1. Na3UO4 (space group I4/mmm): HSE06 hybrid DFT largest sphere-integrated U moment magnitude 0.82 μ_B
2. YFeAl2 (space group Cmcm): r2SCAN meta-GGA R at λ = 450 nm 53 %, R at λ = 550 nm 53 %, R at λ = 633 nm 54 %, R at λ = 650 nm 54 %
3. HfCu2Zn2 (space group Pmmn): r2SCAN meta-GGA absorption cross section per unit volume of a small sphere in water from 400 to 700 nm 19 μm²/μm³, absorption cross section per unit volume of a small sphere in water from 700 to 1350 nm 5.2 μm²/μm³
4. NaIn2PuI6 (space group R3): r2SCAN+rVV10 CBM effective mass 20.00 m0
5. CePd2Si2 (space group I4/mmm): r2SCAN meta-GGA volume per atom 17.8 Å³ per atom
6. Zr3Ir2PtZn3 (space group P-62m): r2SCAN meta-GGA absorption cross section per unit volume of a small sphere in water from 400 to 700 nm 14 μm²/μm³, absorption cross section per unit volume of a small sphere in water from 700 to 1350 nm 5.7 μm²/μm³
7. C16H12CuN4O4 (space group C2/c): r2SCAN+rVV10 opposite-spin valence band edge below the VBM 0.44 eV, opposite-spin conduction band edge above the CBM 1.24 eV
8. barium sulfite (space group Pm): r2SCAN meta-GGA CBM effective mass 2.70 m0